DFT results

anatase O<sub>2</sub>Ti (I4<sub>1</sub>/amd), titanium-site copper, charge -2, spin 1/2, about C2v symmetry, nucleus: Ti with 6 O at 1.83 to 2.02 Å, 2.99 Å from the atom with the most spin, mean of 4 alike / DD-PBE0 on HSE06 geometries (remark: hardly checked against measurements for such a metal) / isotropic hyperfine parameter a for ⁴⁷Ti 0.38 MHz / dipolar hyperfine constant T for ⁴⁷Ti (A∥ = a<sub>iso</sub> + 2T) -0.14 MHz